Computed values

compound; symmetry; case; functional; remark; result
substitutional lithium on an ruthenium site in a-Ru₅₀Ta₅₀; -; mean over sites; RPBE on r2SCAN geometries; "the same calculation in r2SCAN missed its lab check; a learned potential made the glass; only 1 site gave a value; sites were chosen for an easy hop of the host's atom"; activation energy of the vacancy hop relative to Ru's own (barrier difference less binding) -0.52 eV
carbon; Fd-3m, no. 227; substitutional nitrogen (N_C), charge -1, no free-carrier scattering, 1e20 defects/cm³; r2SCAN + T-matrix and Boltzmann transport; this method missed its lab check on dopants that give free carriers; "mean phonon-defect scattering rate from the force-constant change alone (4 THz) 0.20 ns⁻¹; mean phonon-defect scattering rate from the force-constant change alone (6 THz) 1.2 ns⁻¹; mean phonon-defect scattering rate from the force-constant change alone (8 THz) 4.5 ns⁻¹; mean phonon-defect scattering rate from the force-constant change alone (12 THz) 41 ns⁻¹; mean phonon-defect scattering rate from the force-constant change alone (16 THz) 120 ns⁻¹; mean phonon-defect scattering rate from the force-constant change alone (24 THz) 62 ns⁻¹"